crystal & space group & case & theory & remark & vacancy–solute binding energy, positive for attraction [eV] \\
\hline
vanadium aluminum carbide & P6₃/mmc, #194 & vacancy-mediated migration of Fe, substitutional on the Al site, paired with V_Al & optB86b-vdW on r²SCAN geometries & not checked against measurements & -0.08 \\
trimolybdenum silicide & Pm3̄n, #223 & vacancy-mediated migration of Cd, substitutional on the Mo site, paired with V_Mo & optB86b-vdW on r²SCAN geometries & not checked against measurements & 1.64 \\